Computed values

DFT-HSE06 predicts that In₂NiCo₅ (space group No. 139) has a magnetization M of 1.04 μ_B/atom.